| formula | system | theory | remark | log10 k_fwd (k_fwd in s⁻¹, adsorbed reactant) at 400 °C |
|---|---|---|---|---|
| non-crystalline SiO2 with 4.1 surface OH groups per square nanometer | reaction O-H* + MoCl5 → O-MoCl4* + HCl at a full inhibitor layer of (dimethylamino)trimethylsilane (bound by SiMe3(NMe2) + H* → SiC3H9* + C2H7N; 2.8 per nm²), surface cell area 1.45 nm², p = 10 Pa | transition-state theory on HSE06-D3(BJ)//r2SCAN+rVV10 | not checked against measurements; an unconfirmed saddle; one patch of a glass that a learned potential made; the slab has a lower form; with estimated vibrations | -5.8 |